First-principles data

| compound | symmetry | theory | remark | highest-frequency Γ mode without LO–TO splitting [cm^-1] |
|---|---|---|---|---|
| CGe2Si5 | I-42m | PET-OMAD-S (machine-learned potential) | without LO-TO splitting | 659 |
| Ag2CdGeS4 | #121 | PET-MAD-S 1.6+D3(BJ) (machine-learned potential) | without LO-TO splitting | 367 |